Simulation summary

With r2SCAN, we obtain for EuGeN$_{2}$ [I$\bar{4}$2d, tetragonal] a conduction-band density-of-states effective mass of 0.20 m₀, a conduction-band effective DOS at room temperature of 2.2e+18 per cm³, an E(next same-spin CB) − E(lowest CB) of 0.23 eV, a spin splitting between the conduction band edges of 0.36 eV, a hole eff. mass of 23 m₀ and an effective hole mass for density of states calculations of 11 m₀.